## C$_{2}$H$_{4}$LiO$_{5}$P(001) slab (P2$_{1}$/c), terminated by H over H (out of HO), O (out of HO), H, C, half a plane of O, P, half a plane of O, C, H (out of HO), O (out of HO), LiO and H, from the bulk band edges
r2SCAN+rVV10 results
ionisation energy: 7.06 eV